Computed values

A C atom (in C3H9Si; bonded to 3 H and Si; one of 3 alike) of the adsorbed product of the step N-H* + SiMe3(NMe2) → N-SiMe3* + HNMe2 on α-cristobalite SiO2(101) with 4.9 NH2 per nm² (coverage 0.61 per nm²) was studied in PBEsol ΔSCF on r2SCAN+rVV10 geometries (remark: not checked against measurements; one of several forms of this termination; the surface is metastable, as it has a lower form; the product may have lower forms), where its C 1s binding energy shift vs. C bound to 3 H and Si in gas-phase DMATMS equals -1.16 eV.